ZrN (P63/mmc) (+1.5% biaxial strain in the (0001) plane) was studied in PET-MAD-S 1.6 (machine-learned potential), where its energy relative to the unstrained cell equals 8.575 meV/atom and its mean in-plane stress, positive in tension equals 7.360 GPa.
Within PET-OMat-S (machine-learned potential), Mn3Ga (Pm-3n) (+1% uniaxial strain along [111]) is found to have an energy relative to the unstrained cell of 0.826 meV/atom and a uniaxial stress, positive in tension of 2.283 GPa.
Within GGA-PBEsol, alpha-cadmium indium selenide ([100] axis strained uniaxially by -1.2%) is found to have an energy relative to the unstrained cell of 0.320 meV/atom and a uniaxial stress, positive in tension of -0.284 GPa.
cubic strontium titanate ([111] axis strained uniaxially by +1.6%) was studied in PET-OMAD-S (machine-learned potential), where its energy relative to the unstrained cell equals 2.501 meV/atom and its uniaxial stress, positive in tension equals 4.235 GPa.
Within MACE-MPA-0 (machine-learned potential), Ga2AlP2As (P3m1) (+2% uniaxial strain along [1-100], other dimensions held) is found to have an energy relative to the unstrained cell of 3.776 meV/atom and a uniaxial stress, positive in tension of 2.762 GPa.
Within DFT-LDA, Y6ScInN8 (C2/m) (+2.4% uniaxial strain along [001], other dimensions held) is found to have an energy relative to the unstrained cell of 7.762 meV/atom and a uniaxial stress, positive in tension of 7.788 GPa.
ordered Ge0.5Si2.5N4 (Pm) (biaxial ε∥ = +1.5%, (001) plane) was studied in GGA-PBE (remark: doubtful), where its energy relative to the unstrained cell equals 6.368 meV/atom.
PbSrTi2O6 (Fm-3m) (uniaxial ε_[001] = +2%, ε⊥ = 0) was studied in r2SCAN meta-GGA, where its energy relative to the unstrained cell equals 4.335 meV/atom and its uniaxial stress, positive in tension equals 5.995 GPa.